Calculated properties

Formula, Space group, Case, Method, Remark, Surface energy γ [J/m^2]
zincblende Ge0.5Si0.5 (311), "F-43m, #216", -, r²SCAN+rVV10, may be polar, 1.66
Fe3AlSi2 (iron aluminum silicide), "P4/mmm, #123", "(103) slab, spin polarisation off", DFT-r2SCAN, -, 2.45
BaSn2S3 (barium tin sulfide), "P2_1/m, #11", (10-1) slab, r²SCAN+rVV10, -, 0.41
trirutile cobalt antimonate (101), -, -, DFT-r2SCAN, -, 1.48
praseodymium gallate (11-20), "R-3c, #167", -, DFT-r2SCAN, -, 1.28
intermetallic Y3Ru2Ga9 (123), "Immm, #71", -, DFT-r2SCAN, -, 1.33
Na3AgS2, R-3c, (11-20) surface, DFT-r2SCAN, -, 0.34
LuCuTe2 (lutetium copper telluride), "P3m1, #156", (11-20) slab, DFT-r2SCAN, -, 0.54